First-principles data

With DFT-PBE, we obtain for BaSnCSe (R3m) (at 2 GPa) a volume of 29.8 Å3/atom.